DFT results

formula, case, theory, remark, "min. d(H–Pt), adsorbate H to surface Pt [Å]", maximum change in Si–H bond length upon adsorption [Å], maximum change in Si–Cl bond length upon adsorption [Å]
"SiH2Cl2 on a (2×2)-O overlayer at fcc hollows on Pt(111), θ_O = 1/4 ML", "coverage 0.94 per nm², intact", r2SCAN+rVV10, "at best metastable, as a reacted form is lower in r2SCAN+rVV10", 1.80, 0.071, -0.015